[PBE0-D3(BJ)//ωB97X-D3(BJ)] reaction NbOF2(g) → NbOF(g) + F(g) (remark: not checked against measurements): bond dissociation energy at 0 K = 6.22 eV
[r2SCAN ΔSCF] C in Fd-3m, N on C's site, charge +1, atom: C with 3 C at 1.54 Å and 1 N at 1.56 Å, 1.6 Å from the defect (remark: such values missed their lab check): core-level C 1s binding-energy shift (relative to the perfect crystal) = 2.18 eV, initial-state part of the C 1s shift (relative to the perfect crystal) = 2.23 eV, final-state (screening) part of the C 1s shift (relative to the perfect crystal) = -0.05 eV